First-principles data

Calculations on Cd2Pt3O8 [R-3m] (temperature: 300) with Boltzmann equation in PET-MAD, on a structure that the potential relaxed and DFT didn't yield a mean lattice thermal conductivity κL at 300 K (BTE, machine learning potential) of 16.10 W/m·K, a maximum directional lattice thermal conductivity κ_lat at T = 300 K (BTE with MLIP force constants) of 19.69 W/m·K, a phonon thermal conductivity κph in the direction where it is lowest, from the Boltzmann equation with an ML potential at 300 K of 8.92 W/m·K, a lattice thermal conductivity anisotropy ratio κ_max/κ_min at 300 K (BTE, machine-learned potential) of 2.21, an isotopically pure mean κL at 300 K (MLIP, BTE) of 16.31 W/m·K and a mean ratio of phonon linewidth to phonon frequency at 300 K from the Boltzmann equation with MLIP force constants of 1.0 %.